First-principles data

According to r²SCAN, the (120) surface of Ti7Mn8Sn5 (I4/m) has an E_surf of 1.46 J/m2.

According to r²SCAN, CoSr2O4 (P21/c) has a calculated band gap of 1.41 eV.